DFT results

compound; symmetry; case; method; remark; result
ScNb2; P6_3/mmc; -; PW91; -; electronic density of states near the Fermi level (within about 0.2 eV) 1.211 states/eV per atom
MoSbF; P-6m2; on the lattice of MoAsF; DFT (LDA); -; "electronic density of states near the Fermi level (within about 0.2 eV) 0.831 states/eV per atom; near-E_F spin polarization 21.41 %; highest spin moment of any atom 0.532 Bohr magnetons"
NaAu2; Fd-3m; at 10 GPa; DFT-PBEsol; doubtful; electronic density of states near the Fermi level (within about 0.2 eV) 0.211 states/eV per atom
SbGa2P3; I-4m2; -; DFT-PBE; -; electronic density of states near the Fermi level (within about 0.2 eV) 0.408 states/eV per atom